Simulation summary

half-Heusler ScPtSb
functional: PW91
calculated energy band gap: 0.68 eV